formula	symmetry	system	theory	remark	work function Φ [eV]
Zr5Ru4Ni(110)	P4/mmm	t_film = 6.8 Å	HSE12s	-	4.17
BaLa2Pt(11-20)	R-3m	t_film = 4.2 Å	optB88-vdW	-	1.68
BaAu2Sn2	P4/nmm	(100) surface, 7.1 Å film	r²SCAN	-	3.75
SrLa2	-	thin (110)-oriented layer, t ≈ 8 Å, outermost Sr atoms replaced with Ba	HSE	-	2.47
Ta2S	-	substitutional vanadium on the Ta site (13-fold site) in a sheet, 12.5% V-doped	HSE12s	doubtful	4.01
Co5Pt6Cu(010)	Cmmm	t_film = 17.1 Å	GGA-PBEsol	-	5.27
TiAuAl(110)	I4mm	t_film = 10.4 Å	r²SCAN	-	4.34
RhGeO4(100)	Cmmm	t_film = 12.6 Å	GGA-PBEsol	-	6.52
CuAlGe(110)	F-43m	t_film = 4.1 Å	r2SCAN+D3(BJ)-ATM+SOC	doubtful	4.48
HfGaAl(001)	P4/nmm	t_film = 14.0 Å	MVS	-	4.10
Sc2CuGa2(010)	C2/m	t_film = 8.2 Å	HISS	-	3.94
RhNiP(10-10)	P-62m	t_film = 5.1 Å	r²SCAN	-	4.90
monoclinic WP2(010)	-	t_film = 6.3 Å	r²SCAN	-	4.86
Ti4AlC2S	P-6m2	(11-20) surface, 4.7 Å film	r²SCAN	-	3.90
BaPdP(100)	I4_1md	t_film = 4.4 Å	HSE	-	1.97
ScNiAl2	-	thin (001)-oriented layer, t ≈ 13 Å, outermost Al atoms replaced with Sn	GGA-PBEsol	-	4.51